DFT results

1. the gas-phase oxidative addition Ni(PF3)3 + HCl → NiHCl(PF3)3: ωB97M-V//ωB97X-D3(BJ) (remark: this method missed its lab check on transition metals' reaction enthalpies; the path may end in a higher isomer of the product) enthalpy of reaction at 298 K -34.3 kJ mol⁻¹, ΔGr at 1 bar and 100 °C 23.1 kJ mol⁻¹, ΔGr at 1 bar and 200 °C 38.9 kJ mol⁻¹, ΔGr at 1 bar and 300 °C 54.7 kJ mol⁻¹, ΔGr at 1 bar and 400 °C 70.4 kJ mol⁻¹
2. gas-phase reaction MoO2Br2 + cyclo[OSiH2OSiH2] → MoO2(OSiH2OSiH2Br)Br, second reactant: a molecular model of a siloxane ring of two Si; surface modeled: silica: r2SCAN-D4//ωB97X-D3(BJ) (remark: not checked against measurements) enthalpy of reaction at 298 K -113.4 kJ mol⁻¹
3. the gas-phase protolysis RhCl(PF3)2 + HI → RhI(PF3)2 + HCl: PW6B95-D3(BJ)//ωB97X-D3(BJ) (remark: the same calculation in ωB97M-V missed its lab check on transition metals' reaction enthalpies) enthalpy of reaction at 298 K -36.6 kJ mol⁻¹
4. gas-phase reaction RhCp(CO)2 → RhCp(CO) + CO: ωB97M-V//PBE0-D3(BJ) (remark: not checked against measurements; a ground state's spin is unsure) reaction enthalpy at 298 K 209.9 kJ mol⁻¹
5. gas-phase reaction TeH(NHMe) → Te + MeNH2: ωB97M(2)//PBE0-D3(BJ) (remark: not checked against measurements; spin-orbit coupling is treated only roughly) reaction enthalpy at 298 K 55.0 kJ mol⁻¹
6. gas-phase reaction Hf(CH3O)(MeCp)2(CH3) → Hf(HCHO)(MeCp)2 + CH4: ωB97M(2)//PBE0-D3(BJ) (remark: not checked against measurements) reaction enthalpy at 298 K 98.9 kJ mol⁻¹
7. gas-phase reaction GeH3(SiMe3) → GeH2 + SiHMe3: PBE0-D3(BJ) (remark: not checked against measurements) reaction enthalpy at 298 K 178.1 kJ mol⁻¹, entropy of reaction, ΔS_rxn (T = 298 K, P = 1 bar) 149 J/(mol K)
8. the gas-phase reaction NCCHO → NCCO + H: ωB97M(2)//PBE0-D3(BJ) (remark: not checked against measurements) reaction enthalpy at 298 K 380.2 kJ mol⁻¹